- Al4C2SSe (I-4, No. 82): HSE12s cell volume per atom 15.6 Å³ per atom